C11H5AuCl2F5N (space group P-1) / r2SCAN+rVV10 / mean electron effective mass: 0.95 electron masses
Cs2BaSn2Se4 (space group C2/m) / r2SCAN+rVV10 / electron density of states mass: 0.57 m_e / effective density of conduction states at 300 K: 1.1e+19 per cm³ / distance to the next conduction band: 1.02 eV / hole mass: 0.66 m_e / hole density of states mass: 3.0 m_e / effective density of valence states at 300 K: 1.3e+20 per cm³
NiPt6Al (space group Fmmm) / DFT-r2SCAN / resistivity times mean free path along worst axis: 13.0 ×10⁻¹⁶ Ω m² / spin polarisation of current: 23 %
Re2La3O9 (space group P-1) / DFT-r2SCAN / net magnetic moment: 0.00 μB per atom
Sn2NbTi3C2 (space group P3m1) / DFT-r2SCAN / states at Fermi level with spin-orbit coupling: 0.50 per eV per atom
Pt9MnMg2 (space group P4/mmm) / DFT-r2SCAN / electrons per atom (filled shells, Mn 3d): 5.5 / band centre from the Fermi level (filled shells, Mn 3d): -2.92 eV / electrons per atom (filled shells, Pt 5d): 9.0 / band centre from the Fermi level (filled shells, Pt 5d): -3.40 eV
Ce3Pm4YN8 (space group R-3m) / DFT-r2SCAN / plasma frequency: 2.31 eV / rms Fermi velocity: 3.12 ×10⁵ m/s / resistivity times mean free path: 34.2 ×10⁻¹⁶ Ω m² / lowest plasma frequency: 2.08 eV / highest plasma frequency: 2.42 eV / resistivity times mean free path along best axis: 31.7 ×10⁻¹⁶ Ω m²
BiPt2BaAs (space group P21/m) / DFT-r2SCAN / mean Bader charge (Ba): 1.36 e / mean Bader charge (Pt): -0.76 e / mean Bader charge (Bi): 0.28 e / mean Bader charge (As): -0.11 e
Al4ZnNi5 (space group P4/mmm) / DFT-r2SCAN / plasma frequency: 6.23 eV / rms Fermi velocity: 6.34 ×10⁵ m/s / resistivity times mean free path: 8.21 ×10⁻¹⁶ Ω m² / lowest plasma frequency: 5.94 eV / highest plasma frequency: 6.37 eV / resistivity times mean free path along best axis: 7.73 ×10⁻¹⁶ Ω m²
Rh4La2CaSb3 (space group P-4m2) / DFT-r2SCAN / formation energy: -0.92 eV per atom
La3ScAu2 (space group Ibam) / DFT-r2SCAN / absorption of a small sphere in water (400 to 700 nm): 21 μm²/μm³ / absorption of a small sphere in water (700 to 1350 nm): 5.1 μm²/μm³
SnInBa2O6 (space group Fm-3m) / DFT-r2SCAN / nearest neighbours (Sn–O): 2.05 Å / nearest neighbours (In–O): 2.14 Å / nearest neighbours (Ba–O): 2.97 Å